First-principles data

Rb₂RhF₆ [P-3m1, No. 164]; WC (remark: doubtful: it includes the strain energy of another functional's geometry); E_form: -2.33 eV/atom
HPb2PF10 [P-1], Sb substituting for Pb, 1 in 4; DFT (r2SCAN); total spin magnetic moment of the cell: 1 μB
RuPtZnAl [F-43m, No. 216]; DFT-LDA; average DOS within approximately ±0.4 eV of the Fermi level: 0.342 states/eV per atom
Cs₄Fe₂O₅ [C2/c, No. 15]; DFT (r2SCAN) (remark: not the ground state); theoretical largest eigenvalue gap in the neighborhood of the Fermi level: 1.139 eV; theoretical HOMO-LUMO gap: 1.139 eV
YSi₃ [I4/mmm, No. 139], substitutional bismuth on the yttrium site (12-fold site), 1/8 substitution; DFT (r2SCAN); a-axis length: 7.208 Å; unit-cell edge length c: 11.02 Å; mean distance between the dopant and its 12 nearest neighbours: 3.077 Å; atomic volume change ΔΩ/Ω0: 1.441 %
Sn₄AsSeS₂ [P2/m, No. 10], neutral sulfur-on-arsenic antisite defect, cell size N_atoms = 32; hybrid DFT (HSE06); average DOS within approximately ±0.4 eV of the Fermi level: 0.260 states/eV per atom
HfW₂TiO₈ [Immm, No. 71]; DFT (PBEsol); E_form: -2.61 eV/atom
L12 TaCo₃(311), 5.4 Å thick layer; optB88-vdW (remark: doubtful: it includes the strain energy of another functional's geometry); specific surface energy: 3.31 J m-2
TaRh₂Al(110) [P4/mmm, No. 123], 10.2 Å thick layer; BEEF-vdW (remark: doubtful: it includes the strain energy of another functional's geometry); specific surface energy: 2.36 J m-2
NbCo₃(0001) [R-3m, No. 166], 20.5 Å thick layer; DFT (PBEsol); nearest-neighbor distance averaged over all atoms: 2.460 Å; vertical distance between the film's topmost and bottommost nuclei: 18.46 Å; separation of the closest pair of atoms: 2.401 Å
Sc3InN2 [P63/mmc]; DFT (r2SCAN); a-axis length: 3.238 Å; unit-cell edge length c: 20.00 Å
YLuO₃(0001) [R-3, No. 148], 14.9 Å thick layer; DFT (r2SCAN); valence band maximum below the vacuum level: 3.43 eV